| compound | symmetry | case | theory | remark | result |
|---|---|---|---|---|---|
| amorphous In-Ga-Zn-O (In:Ga:Zn = 4:2:3) | - | O atom (of those within 4 Å) whose 1s level changes most at an O vacancy holding one H (charge -1; with two electrons trapped on metals) | r2SCAN meta-GGA | such values missed their lab check; a learned potential made the glass; most sites may ionize in a larger cell; some sites include a lasting rearrangement of the glass; most sites are probably less stable than at charge +1 | size of the quadrupole coupling C_Q of ¹⁷O (mean over 15 sites) 3.90 MHz; size of the quadrupole coupling C_Q of ¹⁷O (lowest of 15 sites) 1.79 MHz; size of the quadrupole coupling C_Q of ¹⁷O (highest of 15 sites) 5.60 MHz; scatter (1σ) of the size of the quadrupole coupling C_Q of ¹⁷O (over 15 sites) 1.29 MHz |
| reaction Ru(CH2)Cp(CO)2* → RuCp(CO)2* + CH2* on Ru(0001) | - | - | harmonic transition-state theory on r2SCAN+rVV10//rev-vdW-DF2 | the same calculation in rev-vdW-DF2 missed its lab check on barriers | log10 of the forward rate constant in s⁻¹ (200 °C) 12.6; log10 of the forward rate constant in s⁻¹ (300 °C) 12.6; log10 of the forward rate constant in s⁻¹ (400 °C) 12.7; log10 of the backward rate constant in s⁻¹ (300 °C, per site at unit coverages) 4.6 |
| an isolated pair of neutral S and Re atoms | - | lowest electronic state found, head-on collision, by centre-of-mass energy | scalar-relativistic CCSD(T) | not checked against measurements | distance of closest approach (at 300 eV) 0.819 Å; distance of closest approach (at 1000 eV) 0.583 Å; distance of closest approach (at 3000 eV) 0.4121 Å |
| SiO2 on Si(001) (model 3) | - | Si dangling bond (backed by three Si, a model of the Pb1 centre) near the interface, 1.1 Å into the Si from interface 1 | HSE06 hybrid DFT | one site in one model; this method failed its lab check | vertical level above valence band of Si (charge 0 to -1) 1.37 eV; relaxation energy after the vertical transition (charge 0 to -1) 0.29 eV; vertical level above valence band of Si (charge -1 to 0) 0.63 eV; relaxation energy after the vertical transition (charge -1 to 0) 0.45 eV; mass-weighted displacement ΔQ between the charge states (0/-1) 2.9 amu^½ Å |
| single O₂ molecule in an interstitial position in amorphous 1:5 Ga-Zn oxide | - | charge -2, as a peroxide ion, with O bonded to Zn at 1.97 Å, Zn at 2.08 Å, and O bonded to Zn at 2.00 Å, Zn at 2.11 Å | r2SCAN meta-GGA | a learned potential made the glass | O-O bond length 1.503 Å; highest harmonic wavenumber of the defect's atoms, with the host held 838 cm-1; mean Bader charge of that O -0.72 e |
| vacant O site in amorphous In–Ga–Zn oxide (In:Ga:Zn = 2:3:1) | - | number of atoms: 174, sample index: 5, Fermi level: CBM, reference: ½O₂ | HISS | a learned potential made the glass; not checked against measurements | formation energy at the most stable site (charge +2) 2.97 eV; formation energy at the most stable site (charge 0) 3.15 eV |
| reaction TiCpCl3* → Ti(cyclo[CCHCHCHCH])Cl3* + H* on Si-terminated C49-TiSi2(021) (axes a < c < b) | - | - | harmonic transition-state theory on optB88-vdW//rev-vdW-DF2 | the same calculation in rev-vdW-DF2 missed its lab check on barriers; further bonds break past the saddle | log10 of the forward rate constant in s⁻¹ (200 °C) 3.5; log10 of the forward rate constant in s⁻¹ (300 °C) 5.0; log10 of the forward rate constant in s⁻¹ (400 °C) 6.0; log10 of the backward rate constant in s⁻¹ (300 °C, per site at unit coverages) -2.5; log10 of the reaction probability per collision from the gas (300 °C) -7.9 |
| initially clean NiO(100) with 5.8 nm⁻² of O replaced, each by 2 Cl | - | in-plane supercell area: 1.38 nm2 | r2SCAN+rVV10 | a rebuilt layer, which a real surface needn't reach | mean Bader charge (added Cl bonded to 3 Ni) -0.60 e; mean Cl-Ni bond length (added Cl bonded to 3 Ni) 2.424 Å |
| Me-amd* + HCOOH* → HMe-amd* + HCOO* on the Rh(111) surface | - | HMe-amd: N,N'-dimethylacetamidine, Me-amd: N,N'-dimethylacetamidinate | harmonic transition-state theory on optB88-vdW//rev-vdW-DF2 | the same calculation in rev-vdW-DF2 missed its lab check on barriers | log10 of the forward rate constant in s⁻¹ (200 °C, per site at unit coverages) 9.9; log10 of the forward rate constant in s⁻¹ (300 °C, per site at unit coverages) 10.2; log10 of the forward rate constant in s⁻¹ (400 °C, per site at unit coverages) 10.5; log10 of the backward rate constant in s⁻¹ (300 °C, per site at unit coverages) 8.2 |
| the reaction SiH2* → SiH* + H* on Ni/Si-terminated NiSi(010) (axes b < a < c) | - | - | RPBE//rev-vdW-DF2 | the saddle has no imaginary mode on a rigid slab | activation barrier from the adsorbed reactant 0.16 eV |
| adlayer of MoCp on Si-terminated hexagonal MoSi2(10-11) | - | periodic surface cell of 1.07 square nanometres | rev-vdW-DF2 | the surface itself rearranges; may be far too high, as forms that rebuild the surface were set aside | work function (5.6 per nm²) 3.94 eV; mean Bader charge per adsorbate (5.6 per nm²) 0.13 e |
| an adlayer of cod on Pt(111) | - | 1.29 nm² cell, cod: 1,5-cyclooctadiene | r2SCAN+rVV10//rev-vdW-DF2 | not checked against measurements | mean adsorption energy per adsorbate (negative if bound) (0.8 per nm²) -2.79 eV; mean adsorption energy per adsorbate (negative if bound) (1.6 per nm²) -2.55 eV; mean adsorption energy per adsorbate (negative if bound) (2.3 per nm²) -2.39 eV; mean adsorption energy per adsorbate (negative if bound) (3.1 per nm²) -2.15 eV |
| MeSO3H adsorbed on bare Mo(110) | - | associative (non-dissociative) adsorption at 0.89 nm⁻² | r2SCAN+rVV10 | at best metastable, as a reacted form is lower in r2SCAN+rVV10 | deformation energy of the surface 0.12 eV; deformation energy of the adsorbate 0.27 eV; interaction energy of the deformed adsorbate and surface -1.58 eV; nonlocal dispersion term of the adsorption energy -0.41 eV |
| non-crystalline In-Ga oxide of metal composition In:Ga = 1:2 | - | O atom (bonded to 2 In and 1 Ga; 3.66 Å from the defect) at an O vacancy (charge +2; the missing O was bonded to 2 In and 2 Ga; nearest metals In at 2.1 Å, Ga at 2.4 Å, Ga at 2.5 Å, In at 2.5 Å and Ga at 3.6 Å) | r2SCAN meta-GGA | not checked against measurements; a learned potential made the glass; without the cell's charged background, about 0.2 eV higher per unit of positive charge; with the core hole its sign may differ | initial-state O 1s binding-energy shift (relative to its element's mean in the defect-free film) -0.41 eV; initial-state O 1s binding-energy shift (relative to the same atom without the defect) 0.17 eV |
| rutile cell of 16 TiO₂ formula units in which 1 Be and 2 Ta occupy Ti sites | - | lowest-energy config. found, stress = 0, SG Cm | r2SCAN+rVV10 | not checked against measurements; the rutile cell is partly reconstructed; the rutile cell can't hold a distortion that may lower it | mean bond length of Be 1.635 Å; shortest bond of Be 1.606 Å; effective coordination number of Be 3.9; largest displacement of Be from its ideal site 1.61 Å; mean bond length of Ti 1.950 Å; shortest bond of Ti 1.810 Å |
| Zr-doped tetragonal HfO₂ (P42/nmc, 25% cation substitution) with dopants sequentially filling adjacent cation planes perpendicular to the a axis of the polar phase | - | no external stress, supercell composition Hf₂₄Zr₈O₆₄ | HSE06 hybrid DFT | - | shortest edge of the pseudocubic cell 5.062 Å; middle edge of the pseudocubic cell 5.062 Å; longest edge of the pseudocubic cell 5.190 Å |
| amorphous In2O3 | - | O atom (bonded to 3 In; 3.48 Å from the defect) at interstitial H (charge +1; as a hydroxyl; nearest metals In at 2.7 Å, In at 2.7 Å, In at 2.8 Å, In at 3.1 Å and In at 3.3 Å) | r2SCAN meta-GGA | such values missed their lab check; a learned potential made the glass; includes a lasting rearrangement of the glass | quadrupole coupling C_Q of ¹⁷O 3.87 MHz; field-gradient asymmetry η 0.43 |
| interstitial oxygen in amorphous indium gallium zinc oxide (In:Ga:Zn = 3:2:1) | - | at a site where it rests at charge 0 as a peroxide ion, with O bonded to Ga at 1.94 Å, Ga at 2.00 Å, and O bonded to Zn at 1.97 Å, Zn at 2.35 Å | DD-PBE0 | a learned potential made the glass; not checked against measurements, and a related check on crystals missed; one site in one model | transition level below conduction band (0/-2) 1.23 eV; transition level above valence band (0/-2) 2.17 eV |
| gas-phase reaction GaH2(OEt) → GaH2(OH) + C2H4 | - | - | ωB97M-V//PBE0-D3(BJ) | not checked against measurements | reaction enthalpy at 298 K 53.0 kJ/mol; Gibbs energy of reaction at 298 K and 1 bar 10 kJ/mol; Gibbs energy of reaction at 500 K and 1 bar -21 kJ/mol; Gibbs energy of reaction at 700 K and 1 bar -51 kJ/mol |
| a-HfO₂ slab with 6.7 surface OH per nm² | - | H2O adsorbed on a full inhibitor layer of acetylacetone (enol) (bound by Hacac + OH* → C5H7O2* + H2O; 3.3 per nm²), 1.19 nm² periodic slab model | r2SCAN+rVV10 | one patch of a glass that a learned potential made | change in the cell's dipole moment on adsorption (positive if its positive end points outward) 0.03 e Å; zero-point correction to the adsorption energy 0.10 eV; harmonic entropy of adsorption (250 °C, 1 bar) -145 J/(mol K) |
| hexagonal Mo1 P1 | P6̄m2 | self-supporting film (orientation (101̄0), thickness 3.08 nm), asymmetric slab of 22 atomic layers, P-terminated top surface | RPBE on rescaled r2SCAN geometries | - | density of states at the Fermi level 0.492 states/(eV atom) |
| bare Cu(111) | - | reaction MoCl5 → MoCl4* + Cl*, 0.88 nm² cell | RPBE//r2SCAN+rVV10 | not checked against measurements | reaction energy (from the separated reactants to the adsorbed products) -0.78 eV |
| N-doped amorphous In-Ga-O (one N_O, In:Ga = 3:1) | - | O site, d(In–O) = 2.14, 2.19, 2.28 Å in the defect-free cell, E_F = E_CBM, chemical potentials from ½N₂ and ½O₂ | HISS | a learned potential made the glass; not checked against measurements, and a related check on crystals missed; one site in one model | formation energy (charge +1) 5.24 eV; formation energy (charge -1) 4.05 eV |
| interstitial Ir in amorphous Ti₄₇N₃₃O₂₀ | - | starting positions at the largest voids, after relaxation, mean over sites | r2SCAN meta-GGA | not checked against measurements; a learned potential made the glass | solution energy (against bulk Ir) 1.19 eV |